Simulation summary

harmonic transition-state theory on rev-vdW-DF2 gives splitting of chemisorbed NiI2 into adsorbed NiI and an iodine adatom on Si-terminated NiSi2(111) (remark: this method missed its lab check on barriers) a log10 of the forward rate constant in s⁻¹ at 200 °C of 10.2, a log10 of the forward rate constant in s⁻¹ at 300 °C of 10.6, a log10 of the forward rate constant in s⁻¹ at 400 °C of 10.9 and a log10 of the reverse rate coefficient in s⁻¹ per surface site at 300 °C, for unit coverages of the reacting species of 7.0.
harmonic transition-state theory on rev-vdW-DF2 predicts that the loss of one H atom from adsorbed BHN(CH3)2 to the Mo(321) surface, leaving BN(CH3)2* and H* (remark: this method missed its lab check on barriers) has a log10 of the forward rate constant in s⁻¹ at 200 °C of 11.9, a log10 of the forward rate constant in s⁻¹ at 300 °C of 12.1, a log10 of the forward rate constant in s⁻¹ at 400 °C of 12.3 and a log10 of the reverse rate coefficient in s⁻¹ per surface site at 300 °C, for unit coverages of the reacting species of 8.4.
harmonic transition-state theory on optB88-vdW//rev-vdW-DF2 gives the reaction CH2NH2* → CH2* + NH2* on Ru(10-11) (remark: the same calculation in rev-vdW-DF2 missed its lab check on barriers) a log10 of the forward rate constant in s⁻¹ at 200 °C of 2.9, a log10 of the forward rate constant in s⁻¹ at 300 °C of 4.8, a log10 of the forward rate constant in s⁻¹ at 400 °C of 6.2 and a log10 of the reverse rate coefficient in s⁻¹ per surface site at 300 °C, for unit coverages of the reacting species of -2.3.
harmonic transition-state theory on RPBE//rev-vdW-DF2 gives the reaction Rh(CH2CHCH2)3* + O* → Rh(CH2CHCH2)2* + CH2CHCH2O* on Rh(111) precovered with 5.7 CO per nm² (1.57 nm² cell) (remark: the barrier may be too low, as DFT didn't follow the whole path; DFT didn't follow the whole path) a log10 of the forward rate coefficient in s⁻¹ per surface site at 200 °C, for unit coverages of the reactants of -3.0, a log10 of the forward rate coefficient in s⁻¹ per surface site at 300 °C, for unit coverages of the reactants of -0.2, a log10 of the forward rate coefficient in s⁻¹ per surface site at 400 °C, for unit coverages of the reactants of 1.8 and a log10 of the reverse rate coefficient in s⁻¹ per surface site at 300 °C, for unit coverages of the reacting species of -2.5.
harmonic transition-state theory on r2SCAN+rVV10//rev-vdW-DF2 gives the reaction HCOOH* → HCOO* + H* on Ir(111) (remark: the same calculation in rev-vdW-DF2 missed its lab check on barriers) a log10 of the forward rate constant in s⁻¹ at 200 °C of 9.8, a log10 of the forward rate constant in s⁻¹ at 300 °C of 10.3, a log10 of the forward rate constant in s⁻¹ at 400 °C of 10.7, a log10 of the reverse rate coefficient in s⁻¹ per surface site at 300 °C, for unit coverages of the reacting species of 3.5 and a log₁₀ of the surface reaction probability per collision from the gas phase at 300 °C of 0.0.
harmonic transition-state theory on RPBE//rev-vdW-DF2 predicts that the reaction MoH2Cp2* → MoH2(cyclo[CCHCHCHCH])(Cp)* + H* on Si-terminated hexagonal MoSi2(10-11) has a log10 of the forward rate constant in s⁻¹ at 200 °C of -0.4, a log10 of the forward rate constant in s⁻¹ at 300 °C of 1.7, a log10 of the forward rate constant in s⁻¹ at 400 °C of 3.3, a log10 of the reverse rate coefficient in s⁻¹ per surface site at 300 °C, for unit coverages of the reacting species of -6.7 and a log₁₀ of the surface reaction probability per collision from the gas phase at 300 °C of -16.0.